First-principles data

formula	case	functional	remark	s-channel spin population in the atom's projector augmented-wave sphere [electrons]	atomic p spin population (PAW sphere) [electrons]	spin-up minus spin-down d occupation in the atom's PAW sphere [electrons]
low-density amorphous InGaZnO4 (4.75 g/cm³)	In atom (neighbours O at 2.06, 2.12, 2.14 and 2.16 Å; nearest metal Zn at 2.89 Å; 1.74 Å from the defect) with the most spin in its sphere at an O vacancy (charge +1; the missing O was bonded to 1 In, 1 Ga and 1 Zn; nearest metals In at 1.7 Å, Zn at 1.9 Å, Ga at 2.7 Å, Zn at 2.9 Å and Zn at 3.6 Å)	r2SCAN	a learned potential made the glass; this form is never the stable one in HSE06	0.070	0.067	0.015